Simulation summary

Al2 As6 Ga3 In1 [P3m1, no. 156], neutral native aluminum interstitial (Alᵢ), supercell of 36 atoms
functional: PBE+D3(BJ)
computed energy gap between occupied and unoccupied states: 0.000 eV

ordered MoS₁.₂₅Te₀.₇₅ [P3m1, no. 156]
functional: r2SCAN+D3(BJ)
a-axis lattice constant: 3.296 Å
length of lattice vector c: 26.10 Å

Pt8Ge3Si5 [Pm], Ga substituting for Ge (next to 2 Ge and 6 Pt), 1 in 6
functional: PBE
electronic DOS in a window of about ±0.4 eV centered on the Fermi energy: 0.264 states/eV per atom

Mo1 Nb1 S4 [P3̄m1, no. 164]
functional: r2SCAN
remark: doubtful
electronic DOS in a window of about ±0.4 eV centered on the Fermi energy: 0.338 states/eV per atom